We ran rev-vdW-DF2 on SiHI2 adsorbed on the Ni/Si-terminated NiSi(111) surface (remark: this method missed its lab check; some starts fell apart, so it may be short-lived) and found that its E_form (ref. HI(g), SiH4(g), H2(g)) is -2.79 eV.

We ran rev-vdW-DF2 on CH3CNC on Ni-terminated delta-Ni2Si(100) (axes b < a < c) (remark: this method missed its lab check) and found that its E_form (ref. CH4(g), NH3(g), H2(g)) is 4.36 eV.

We ran optB88-vdW//rev-vdW-DF2 on the BO adsorbate on Ir(211) (remark: the same calculation in rev-vdW-DF2 missed its lab check) and found that its E_form (ref. BH3(g), H2O(g), H2(g)) is -2.54 eV.

We ran optB88-vdW//rev-vdW-DF2 on SiCl2N(CH3)2 on CsCl-structured RuSi(110), mixed Ru/Si termination (remark: the same calculation in rev-vdW-DF2 missed its lab check) and found that its formation energy w.r.t. CH4(g), NH3(g), SiH4(g), HCl(g) and H2(g) is -2.06 eV.

When Ta(N(CH3)2)3 adsorbed on N-terminated ε-TaN(10-11) is calculated with rev-vdW-DF2 (remark: this method missed its lab check), the formation energy ΔE_f with respect to solid tantalum and gaseous CH4, NH3 and H2 is 1.69 eV.

When an interstitial N2 molecule in a-GaZnO with Ga:Zn = 1:5 (site: beside a void, form at q = 0: N2 molecule, metal bonds: none on either N, E_C − E_F = 0 eV, reference: N2(g)) is calculated with DD-PBE0 (remark: a learned potential made the glass; not checked against measurements; without dispersion; one site in one model), the defect formation energy E^f[X^q] for q = 0 is 0.82 eV.

We ran DFT-r2SCAN on the Cu adatom on fcc Cu(210) (ideal cut) (remark: not checked against measurements; this ideal face wouldn't be stable in equilibrium) and found that its E^f with respect to bulk is 0.01 eV.

We ran rev-vdW-DF2 on the CCHCHCHCHC adsorbate on Ru(10-15) (remark: this method missed its lab check) and found that its formation energy with CH4(g) and H2(g) as reference states is 4.26 eV.